First-principles data

[r2SCAN+rVV10 shifted to the HSE06 gap] K3LiPa2S6 (C2/m): static refractive index n(0) = 2.10, ε_∞ = 4.41, refractive index n (λ = 589 nm) = 2.23, optical anisotropy Δn in the long-wavelength limit = 0.106, Δn(589 nm) = 0.140, direct-transition absorption onset at α = 1 × 10⁴ cm⁻¹ = 2.21 eV
[r2SCAN+rVV10 shifted to the HSE06 gap] C5H4N2O2 (Pnma): static refractive index n(0) = 1.74, ε_∞ = 3.04, refractive index n (λ = 589 nm) = 1.78, optical anisotropy Δn in the long-wavelength limit = 0.420, Δn(589 nm) = 0.461, Abbe number = 26
[r2SCAN+rVV10 shifted to the HSE06 gap] CsAgLaCl5 (C2/c): static refractive index n(0) = 1.71, ε_∞ = 2.92, refractive index n (λ = 589 nm) = 1.74, optical anisotropy Δn in the long-wavelength limit = 0.039, Δn(589 nm) = 0.044, Abbe number = 35
[r2SCAN+rVV10 shifted to the HSE06 gap] CsAgIn2Br8 (P-3): static refractive index n(0) = 1.90, ε_∞ = 3.61, refractive index n (λ = 589 nm) = 1.96, optical anisotropy Δn in the long-wavelength limit = 0.023, Δn(589 nm) = 0.028, Abbe number = 20
[r2SCAN+rVV10 shifted to the HSE06 gap] RbKSe5 (Cm): static refractive index n(0) = 2.92, ε_∞ = 8.51, refractive index n (λ = 589 nm) = 3.88, optical anisotropy Δn in the long-wavelength limit = 0.551, Δn(589 nm) = 1.135, direct-transition absorption onset at α = 1 × 10⁴ cm⁻¹ = 1.83 eV
[r2SCAN+U shifted to the HSE06 gap] NiSi(BO3)2 (R-3): static refractive index n(0) = 1.78, ε_∞ = 3.17, refractive index n (λ = 589 nm) = 1.80, optical anisotropy Δn in the long-wavelength limit = 0.067, Δn(589 nm) = 0.068, Abbe number = 71
[r2SCAN+rVV10 shifted to the HSE06 gap] C3H5BrN2O (P21/c): static refractive index n(0) = 1.72, ε_∞ = 2.97, refractive index n (λ = 589 nm) = 1.75, optical anisotropy Δn in the long-wavelength limit = 0.144, Δn(589 nm) = 0.153, Abbe number = 35
[r2SCAN shifted to the HSE06 gap] NaAc2OsO6 (P21/c): static refractive index n(0) = 2.13, ε_∞ = 4.52, refractive index n (λ = 589 nm) = 2.21, optical anisotropy Δn in the long-wavelength limit = 0.044, Δn(589 nm) = 0.074, direct-transition absorption onset at α = 1 × 10⁴ cm⁻¹ = 2.81 eV